First-principles data

A Ga atom (neighbours O at 1.88, 1.90, 1.93 and 2.03 Å; H at 1.66 Å; nearest metal Zn at 2.89 Å; 1.66 Å from the defect) at an O vacancy holding two H (charge 0; as two H on metals; the missing O was bonded to 3 In and 1 Ga; nearest metals Ga at 1.8 Å, In at 2.3 Å, In at 2.7 Å, In at 2.7 Å and In at 3.4 Å) in a-InGaZnO (In:Ga:Zn = 3:1:1) was studied in r2SCAN (remark: such values missed their lab check; a learned potential made the glass), where its quadrupole coupling C_Q of ⁷¹Ga equals 5.4 MHz and its field-gradient asymmetry η equals 0.43. Within PBE0-D3(BJ) on r²SCAN+rVV10 geometries, the reaction Si-C + H2O → Si-OH + H-C of one molecule with one Si-C bond in amorphous SiOCN with 11% H (modelled as Si40O40N18C10H14) (at one 1.88 Å bond picked as typical, with the attacked Si bonded to 2 O, 1 N and 1 C, and the leaving C to 4 Si at angles of 105°, 111° and 122° to the bond) (remark: barely checked against measurements; the glass is a bond-switching model; probably about 0.2 eV too low, to judge by coupled cluster on molecules) is found to have a transition-state energy (relative to the free gas and the empty glass) of 1.62 eV and an activation barrier (from the molecule's lowest state beside the bond) of 1.96 eV. An In atom (neighbours O at 2.06, 2.07 and 2.07 Å; nearest metal Ga at 3.05 Å; 1.63 Å from the defect) with the most spin in its sphere at an O vacancy (charge +1; the missing O was bonded to 2 In and 1 Ga; nearest metals In at 1.6 Å, Ga at 1.9 Å, Zn at 2.5 Å, In at 2.8 Å and Ga at 3.0 Å) in a-InGaZnO4 at a low density of 4.75 g/cm³ was studied in LAK on r²SCAN geometries (remark: a learned potential made the glass; this form is never the stable one in HSE06), where its net s spin on the atom (in its PAW sphere) equals 0.064 electrons, its net p spin on the atom (in its PAW sphere) equals 0.086 electrons and its net d spin on the atom (in its PAW sphere) equals 0.008 electrons. Sn on Si's site in MoSi2 [I4/mmm] was studied in PBEsol on r²SCAN geometries (remark: not checked against measurements; may not be converged with the cell's size), where its solution energy (against bulk Sn and bulk Si) equals 2.10 eV. Si substituting for Ni at the coincidence interface of Si-terminated NiSi2(111) with Si-terminated 3C-SiC(111) (one antisite atom per 1.13 nm², matched at 9:13 surface cells, rotated by 13.9°, SiC strained by 2.9% and 2.9%) was studied in r2SCAN (remark: this method missed its lab check; an idealized interface, with no sites tried inside the SiC; the conductor would break within itself first), where its Rice-Wang change in the work of separation per antisite atom (negative if embrittling) (antisite atom on the NiSi2 fracture surface) equals -0.68 eV and its change in the work of separation per area (antisite atom on the NiSi2 fracture surface) equals -0.10 J/m². Be on Ga's site in zinc-blende GaAs [F-43m] (with the pure elements as reservoirs) was studied in rev-vdW-DF2 with HSE06 band edges (remark: not checked against measurements), where its formation energy with Fermi level in mid gap equals 0.08 eV and its most stable charge with Fermi level in mid gap equals -1 e. Within r²SCAN+rVV10, monoclinic (P21/c) Hf0.5Zr0.5O2 where Y and Sc occupy 6.25% and 6.25% of the cation sites and compensating vacancies occupy 3.12% of the O sites (stress-free, one quasi-random Hf14Zr14Y2Sc2O62 cell) is found to have a mean static permittivity (at fixed strain) of 17.8, a lowest principal static permittivity (at fixed strain) of 15.2, a middle principal static permittivity (at fixed strain) of 18.3 and a highest principal static permittivity (at fixed strain) of 20.0. Within optB88-vdW//rev-vdW-DF2, Ti7Br16 [Pnnm] (remark: not checked against measurements; has imaginary modes; open d shells are described poorly without a U) is found to have a formation energy (from solid Ti and Br₂ gas) of -1.5 eV/atom.